compound & system & method & remark & quadrupole coupling C_Q of ¹⁷O [MHz] \\
\hline
a-InGaZnO (In:Ga:Zn = 5:1:3) & O atom (bonded to 3 In and 1 Zn at 2.06 to 2.34 Å), sample 3, generated by quenching, no defect introduced & r²SCAN with semicore states & such values missed their lab check; a learned potential made the glass & 3.46 \\